Zn2SnO4 (P4122) with Al on 6.25% of the Zn sites (1.5×10²¹ cm⁻³), periodic array of neutral dopants, site beside 6 O, at the undoped r2SCAN lattice, site symmetry 2 by r2SCAN (remark: not checked against measurements) -> lattice strain along c if the cell were freed 0.153 %, lattice strain perpendicular to c if the cell were freed -0.097 %, linear lattice strain per dopant density -0.09 Å³, computed change in the band gap from the dopants' lattice strain alone -0.004 eV